Computed values

Pb5S3SeTe [R3m], (11-20) surface, 6.4 Å film | DFT (PBEsol) | E_vac − E_CBM 3.99 eV
Ga2NP [Pmn21], (100) surface, 3.5 Å film | DFT (PBE) | E_vac − E_CBM 2.64 eV
ordered AlTe₀.₅Se₀.₅, two-dimensional structure | DFT (PBEsol) (remark: doubtful) | E_vac − E_CBM 3.74 eV
NbS₂Br₂ [P1̄, no. 2], two-dimensional structure, number of layers: 1 | r2SCAN+D3(BJ) | E_vac − E_CBM 3.97 eV
InGaS3 [R32], (10-10) surface, 7.4 Å film | DFT (PBE) | E_vac − E_CBM 4.94 eV
(112̄0)-oriented lanthanum yttrium oxide surface [P3m1, no. 156], thickness t = 9.5 Å | BLYP | E_vac − E_CBM 1.20 eV
(010)-oriented α-PbO2-type titania surface, thickness t = 5.6 Å | DFT (PBEsol) | E_vac − E_CBM 4.62 eV; vs experiment: TiO2 (rutile, P42/mnm): electron affinity = 4 eV (single crystal, derived from Au barrier height, assuming effective mass 9 m0, Au Schottky barrier)
HfO2, (100) film, about 10 Å thick | HSE06@PBE | E_vac − E_CBM 2.91 eV
GaAl4As5 [I-4], (100) surface, 9.0 Å film | r2SCAN meta-GGA | E_vac − E_CBM 4.38 eV
(110)-oriented zinc blende aluminium phosphide surface [F4̄3m, no. 216], thickness t = 9.7 Å | r2SCAN meta-GGA | E_vac − E_CBM 4.69 eV
Mo₃S₄SeTe [Cm, no. 8], two-dimensional structure, 3-layer slab | PBE+D3(BJ) (remark: doubtful) | E_vac − E_CBM 3.67 eV
Hf2TiSnS8 [Cm], sheet, 2 layers | PBE+D3(BJ) (remark: doubtful) | E_vac − E_CBM 5.72 eV
(110)-oriented indium(III) arsenide surface, thickness t = 10.9 Å | DFT-LDA | E_vac − E_CBM 4.48 eV; vs experiment: electron affinity = 4.9 eV (single crystal, (110) face, photoelectric threshold minus gap)
(010)-oriented PbCaF₄ surface [P2₁/m, no. 11], thickness t = 5.6 Å | DFT (PBEsol) | E_vac − E_CBM 1.74 eV
(0001)-oriented α-quartz silicon dioxide surface [P3₁21, no. 152], thickness t = 9.2 Å | PW91 | E_vac − E_CBM 4.40 eV; vs experiment: SiO2 (amorphous): electron affinity = 0.9 eV (300 K, approximate)
ScBiSb₂Se₂Te₄, two-dimensional structure | DFT (PBEsol) (remark: doubtful) | E_vac − E_CBM 4.74 eV
(001)-oriented rutile stannic oxide surface, thickness t = 6.5 Å | HSE06@PBE | E_vac − E_CBM 6.13 eV; vs experiment: SnO2 (P42/mnm): electron affinity = 4.8 eV
(001)-oriented rutile-type vanadium(II) fluoride surface, thickness t = 6.6 Å | LDA+U | E_vac − E_CBM 2.58 eV
WAu₂S₄ [P4̄2m, no. 111], two-dimensional structure, 3-layer slab | DFT-LDA | E_vac − E_CBM 4.55 eV
(112̄0)-oriented magnesium tin nitride surface [R3m, no. 160], thickness t = 6.8 Å | r2SCAN+rVV10 | E_vac − E_CBM 4.64 eV
silver(I) oxide, (111)-oriented film, ~11 Å thick, outermost O replaced by Se | DFT (PBEsol) | E_vac − E_CBM 4.45 eV
Rb2KScH6 [Fm-3m], (110) surface, 9.7 Å film | DFT (PBEsol) | E_vac − E_CBM 2.13 eV
GaTlGe₂Te₂ [R3m, no. 160], two-dimensional structure, number of layers: 1 | HSE06 hybrid DFT (remark: doubtful) | E_vac − E_CBM 4.44 eV
(100)-oriented zinc sulphate surface [I4̄, no. 82], thickness t = 10.0 Å | DFT (PBEsol) | E_vac − E_CBM 4.09 eV